DFT results

crystal & space group & case & functional & remark & result \\
\hline
B diffusion along a Σ9 symmetric tilt grain boundary in bcc Mo with (221) boundary plane and [1-10] tilt axis & - & - & RPBE & the same calculation in r2SCAN missed its lab check & interstitial B migration energy along [1-10] 1.38 eV; interstitial B migration energy along [11-4] 2.02 eV \\
niobium nitride (Nb4N3) & I4/mmm, #139 & dissolved Si, rich limits from the elemental reference phases or the onset of spontaneous vacancy formation, neglecting secondary compound phases & optB86b-vdW on r²SCAN geometries & the same calculation in r2SCAN missed its lab check & Q (V_Nb mechanism, equilibrium, Nb-rich, from the most stable site) 5.43 eV; equilibrium activation energy Q for diffusion via Nb vacancies in the N-rich limit, measured from its lowest-energy site 3.20 eV \\
amorphous In-Ga-Zn oxide (In:Ga:Zn = 5:1:6) & - & O atom (bonded to 2 In and 1 Zn; 3.51 Å from the defect) at an O vacancy (charge 0; the missing O was bonded to 4 Zn; nearest metals Zn at 1.5 Å, Zn at 1.6 Å, Zn at 1.7 Å, Zn at 2.9 Å and Zn at 3.2 Å) & LAK on r²SCAN geometries & such values missed their lab check; a learned potential made the glass; the sign means little, as η is near 1 & ¹⁷O quadrupolar coupling constant C_Q 4.42 MHz \\
dissociation of adsorbed OC(O)CHC(O)O into adsorbed OC(O)CHCO and O on Pt(111) & - & - & harmonic transition-state theory on optB88-vdW//rev-vdW-DF2 & the same calculation in rev-vdW-DF2 missed its lab check on barriers & log10 k_fwd (s⁻¹) at 200 °C 3.1; log10 k_fwd (s⁻¹) at 300 °C 4.9; log10 k_fwd (s⁻¹) at 400 °C 6.1; log₁₀(k_−1/s⁻¹), reverse step, per site with θ = 1 for each reacting adsorbate, T = 300 °C 4.3 \\